Calculated properties

crystal; system; method; remark; quadrupole coupling constant C_Q of ¹¹⁵In [MHz]; η_Q
amorphous-phase InGaZnO4; "In atom (with a share of the trapped electrons; neighbours O at 2.06, 2.31, 2.31 and 2.38 Å; nearest metal Zn at 2.86 Å; 1.63 Å from the defect) at an O vacancy (charge 0; the missing O was bonded to 3 In and 1 Zn; nearest metals Zn at 1.6 Å, In at 1.6 Å, In at 2.3 Å, In at 2.5 Å and Ga at 3.6 Å)"; r2SCAN; "such values missed their lab check, which had only other elements; a learned potential made the glass"; -327; 0.54